transition-state theory on RPBE with r2SCAN+rVV10's prefactor gives a single Ta adatom at a close-packed step of Pt(100) (remark: the same calculation in r2SCAN+rVV10 missed its lab check on barriers; the adatom is metastable, as it's lower once it enters or rearranges the surface) a per-path rate constant for adatom hopping on the terrace at 25 °C of 1.7e-21 s⁻¹, a per-path rate constant for adatom hopping on the terrace at 100 °C of 7.9e-15 s⁻¹, a per-path rate constant for adatom hopping on the terrace at 250 °C of 3.2e-07 s⁻¹ and a per-path rate constant for adatom hopping on the terrace at 400 °C of 0.0053 s⁻¹.

transition-state theory on RPBE with r2SCAN+rVV10's prefactor predicts that a single Cu adatom at a B step (with a triangular microfacet) of Ag(111) (remark: the same calculation in r2SCAN+rVV10 missed its lab check on barriers; only a scale, as the barrier is under 3 kT) has a per-path rate constant for adatom hopping on the terrace at 25 °C of 1.3e+11 s⁻¹, a per-path rate constant for adatom hopping on the terrace at 100 °C of 2.3e+11 s⁻¹, a per-path rate constant for adatom hopping on the terrace at 250 °C of 4.3e+11 s⁻¹ and a per-path rate constant for adatom hopping on the terrace at 400 °C of 6.1e+11 s⁻¹.

transition-state theory on PBEsol with r2SCAN+rVV10's prefactor predicts that a lone Mg adatom at a step of Al(100) whose edge runs along a close-packed row (remark: the same calculation in r2SCAN+rVV10 missed its lab check on barriers) has a per-path rate constant for adatom hopping on the terrace at 25 °C of 830000 s⁻¹, a per-path rate constant for adatom hopping on the terrace at 100 °C of 2.1e+07 s⁻¹, a per-path rate constant for adatom hopping on the terrace at 250 °C of 8.1e+08 s⁻¹ and a per-path rate constant for adatom hopping on the terrace at 400 °C of 6.2e+09 s⁻¹.

transition-state theory on RPBE with PBEsol's prefactor predicts that an isolated Pd adatom at the A-type step (square microfacet) of Ru(0001) (remark: the same calculation in r2SCAN+rVV10 missed its lab check on barriers; only a scale, as the barrier is under 3 kT) has a per-path rate constant for adatom hopping on the terrace at 400 °C of 1.4e+11 s⁻¹.

transition-state theory on PBEsol with r2SCAN+rVV10's prefactor predicts that a lone Au adatom at a step of Ir(100) whose edge runs along a close-packed row (remark: the same calculation in r2SCAN+rVV10 missed its lab check on barriers) has a per-path rate constant for adatom hopping on the terrace at 25 °C of 27 s⁻¹, a per-path rate constant for adatom hopping on the terrace at 100 °C of 4000 s⁻¹, a per-path rate constant for adatom hopping on the terrace at 250 °C of 1.2e+06 s⁻¹ and a per-path rate constant for adatom hopping on the terrace at 400 °C of 2.9e+07 s⁻¹.